r²SCAN predicts that Cd₃HgS₄ (R3m) has a volume of 25.5 Å³/atom. r²SCAN gives CaZnSi (Cmcm) a volume of 21.0 Å³/atom. GGA-PBEsol predicts that Ba₄GeP (P4/mmm) has a volume of 38.2 Å³/atom. r²SCAN gives Hf₂MoC₃ (C2/m) a volume of 11.7 Å³/atom. PET-OMAD-S (machine-learned potential) gives CdScS2 (R-3m) a volume of 19.4 Å³/atom. GGA-PBEsol predicts that Nb3CN2 (Amm2) has a volume of 11.5 Å³/atom. HSE06 gives CaSnTe₂ (R3̄m) a volume of 32.8 Å³/atom. rVV10 predicts that ZrMoTe₄ (Pmmn) has a volume of 28.7 Å³/atom. r²SCAN predicts that ZrNi₂Cu₃ (P6/mmm) has a volume of 13.1 Å³/atom. r2SCAN+D3(BJ)-ATM gives In₃AlP₃As (Amm2) ((010) in-plane biaxial strain of -2.4%) a volume of 24.0 Å³/atom. GGA-PBEsol gives Mg₃CdSe₄ (P4̄3m) a volume of 26.6 Å³/atom. optB88-vdW gives IrPt3Rh4 (R-3m) (at 3 GPa) a volume of 14.7 Å³/atom.